Simulation summary

Calculations on MnAlSi (I4mm) (at 300 K) with DFT (r2SCAN) yield a κ_L of 36 W/(m·K), an isotopically pure lattice thermal conductivity of 36 W/(m·K), a lattice thermal conductivity at a crystallite size of 100 nm of 24 W/(m·K), a lattice thermal diffusivity α_L of 13 mm²/s, a volumetric heat capacity at constant volume of 2.85 MJ/(m³ K) and a C_v-weighted anharmonic phonon linewidth as % of frequency of 0.50. Calculations on β-K2SO4-type Cl4CoRb2 with r2SCAN+U+rVV10 and HSE06 yield a centre of the most intense infrared absorption band of 321 cm^-1, an IR intensity of the most intense mode of 126 km/mol, a total infrared absorption intensity of 638 km/mol and a highest LO frequency of the IR-active modes of 347 cm^-1. Calculations on Al2C3Cr5 (R-3m, No. 166) with DFT (r2SCAN) yield a formation energy of -0.09 eV per atom. With HSE06 + spin-orbit coupling, we obtain for Bi2OSr4 (I4/mmm, No. 139) an intrinsic a-axis conductivity per unit relaxation time (σ_a/τ) at T = 600 K of 0.00085 ×10¹⁸ per Ω m s, an intrinsic a-axis conductivity per unit relaxation time (σ_a/τ) at T = 900 K of 0.026 ×10¹⁸ per Ω m s, an intrinsic c-axis conductivity normalised by the relaxation time τ at 600 K of 0.00023 ×10¹⁸ per Ω m s and an intrinsic c-axis conductivity normalised by the relaxation time τ at 900 K of 0.0078 ×10¹⁸ per Ω m s. With HSE06 + spin-orbit coupling, we obtain for holes in Sr3Co(CN)3 (P63/m) a Seebeck coefficient (1e+18 cm⁻³ doping, 600 K) of 804 μV/K, a Seebeck coefficient (1e+19 cm⁻³ doping, 600 K) of 606 μV/K, a Seebeck coefficient (1e+20 cm⁻³ doping, 600 K) of 407 μV/K and a Seebeck coefficient (1e+21 cm⁻³ doping, 600 K) of 204 μV/K. With r2SCAN and r2SCAN+rVV10, we obtain for Bi2GeTe4 (R-3m, No. 166) an electronic contribution to the dielectric constant of 29.5, an ionic dielectric constant of 392, a refractive index n of 5.43, an optical birefringence of 1.071, a below-bandgap Fresnel reflectance of 0.475 and an electronic polarisability of 49.1 Å³ per formula unit. With HSE06 + spin-orbit coupling, we obtain for beta-AsLiSe2 an undoped thermopower S at 600 K with relaxation time inversely proportional to the DOS of -797 μV/K and an undoped thermopower S at 900 K with relaxation time inversely proportional to the DOS of -628 μV/K. With r2SCAN and r2SCAN+rVV10, we obtain for BaSiSe3 (C2/m) a low-frequency dielectric constant of 14.2. With r2SCAN + spin-orbit coupling, we obtain for mobile holes (h⁺) in lacroixite (AlFNaO4P) a peak relaxation-time-normalized power factor at 300 K of 10 ×10¹⁰ W/(m K² s), a peak relaxation-time-normalized power factor at 600 K of 18 ×10¹⁰ W/(m K² s) and a peak relaxation-time-normalized power factor at 900 K of 21 ×10¹⁰ W/(m K² s). Calculations on trigonal kalsilite (AlKO4Si) with DFT (r2SCAN) yield a formation energy of -3.02 eV per atom. Experimentally, K2Al2Si2O8 (phase not stated) has a formation enthalpy of -4217.1 kJ/mol (298 K). With DFT (r2SCAN), we obtain for Ge2MgNa4Se6 (C2, No. 5) an average LO phonon energy of 27 meV. With r2SCAN+rVV10, we obtain for rock salt PoSr (at T = 600 K) a cubic-to-harmonic force ratio in percent at classical thermal displacements of 28, a four-phonon percentage of the total scattering rate of heat-carrying phonons of 23 and a percentage contribution of tunneling to thermal conductivity of 2. With r2SCAN+rVV10, we obtain for InAl2As3 (Cc) (at 300 K) a wavenumber below which vibrational modes carry 50% of the heat current of 41 cm^-1 and a wavenumber below which vibrational modes carry 90% of the heat current of 105 cm^-1. Calculations on Ti3ZnO (Cmcm) with DFT (r2SCAN) yield a resistivity at 300 K with current parallel to a of 23 μΩ cm, a ρ (I ∥ b) at 300 K of 110 μΩ cm and a ρ_c(300 K) of 73 μΩ cm. With r2SCAN + spin-orbit coupling, we obtain for negative charge carriers (e⁻) in B6O16Si2Sr3 (P-1, No. 2) a Seebeck coefficient (1e+18 cm⁻³ doping, 600 K) of -503 μV/K, a Seebeck coefficient (1e+19 cm⁻³ doping, 600 K) of -307 μV/K, a Seebeck coefficient (1e+20 cm⁻³ doping, 600 K) of -131 μV/K and a Seebeck coefficient (1e+21 cm⁻³ doping, 600 K) of -63 μV/K. Calculations on negative charge carriers (e⁻) in B6O13Zn4 (I-43m, No. 217) with r2SCAN + spin-orbit coupling yield a Seebeck coefficient (1e+18 cm⁻³ doping, 300 K) of -434 μV/K, a Seebeck coefficient (1e+19 cm⁻³ doping, 300 K) of -241 μV/K, a Seebeck coefficient (1e+20 cm⁻³ doping, 300 K) of -86 μV/K and a Seebeck coefficient (1e+21 cm⁻³ doping, 300 K) of -20 μV/K. Calculations on negative charge carriers (e⁻) in CrNa2O4 (Cmcm, No. 63) with HSE06 + spin-orbit coupling yield a Seebeck coefficient (1e+18 cm⁻³ doping, 300 K) of -714 μV/K, a Seebeck coefficient (1e+19 cm⁻³ doping, 300 K) of -516 μV/K, a Seebeck coefficient (1e+20 cm⁻³ doping, 300 K) of -320 μV/K and a Seebeck coefficient (1e+21 cm⁻³ doping, 300 K) of -142 μV/K. With DFT (r2SCAN), we obtain for GeLi2MgO4 (Pmn21, No. 31) a Li-projected ⟨ω_ph⟩ of 439 cm^-1, a Mg-projected ⟨ω_ph⟩ of 350 cm^-1, a Ge-projected ⟨ω_ph⟩ of 298 cm^-1 and an O-projected ⟨ω_ph⟩ of 469 cm^-1. Calculations on BaCaS4Sr2 (P2/m, No. 10) with r2SCAN+rVV10 (remark: without LO-TO splitting) yield a highest phonon wavenumber at q = 0 (without LO–TO splitting) of 270 cm^-1. With DFT (r2SCAN), we obtain for O4Sc2Sr (Cmcm, No. 63) (at T = 300 K) a κ_L of 8.7 W/(m·K), an isotopically pure lattice thermal conductivity of 8.7 W/(m·K), a lattice thermal conductivity at a crystallite size of 100 nm of 5.9 W/(m·K), a lattice thermal diffusivity α_L of 3.3 mm²/s, a volumetric heat capacity at constant volume of 2.63 MJ/(m³ K) and a C_v-weighted anharmonic phonon linewidth as % of frequency of 1.9. Calculations on A-site-ordered perovskite CaCu3O12Ru4 with DFT (r2SCAN) yield a one-dimensional rms displacement of Ca atoms at 0 K of 0.053 Å, a one-dimensional rms displacement of Cu atoms at 0 K of 0.037 Å, a one-dimensional rms displacement of Ru atoms at 0 K of 0.029 Å and a one-dimensional rms displacement of O atoms at 0 K of 0.055 Å. Calculations on Ba2H6Pt (Cmce, No. 64) with DFT (r2SCAN) yield a low-frequency dielectric constant of 13.7. With r2SCAN+rVV10, we obtain for FIPb (P4/nmm, No. 129) an average on-site force constant of Pb of 63 N/m, an average on-site force constant of I of 43 N/m and an average on-site force constant of F of 46 N/m. With r2SCAN+rVV10, we obtain for C2H6N4NaO4P (C2/c, No. 15) an E_above_hull of 38 meV/atom, an energy of cohesion of 4.57 eV per atom and a ρ_calc of 2.00 g/cm³.